LuBr3 (R-3): calculated and measured properties

Density: expt.: 5.17 g/cm³ (rhombohedral) | calculated: optB86b-vdW 5.29 g/cm³; r2SCAN+D4 5.14 g/cm³; HSE06+D3 5.42 g/cm³; r2SCAN+rVV10 5.31 g/cm³; GGA-PBE 4.34 g/cm³